HSE06+SOC run on LiKSi2O5 in P2_1, p-type conduction (remark: The holes are so heavy that they may hop rather than move in bands, which the calculation assumes) finished: Seebeck coefficient α for a doping density of 1e+18/cm³ at 900 K = 861 μV/K, Seebeck coefficient α for a doping density of 1e+19/cm³ at 900 K = 662 μV/K, Seebeck coefficient α for a doping density of 1e+20/cm³ at 900 K = 464 μV/K, Seebeck coefficient α for a doping density of 1e+21/cm³ at 900 K = 263 μV/K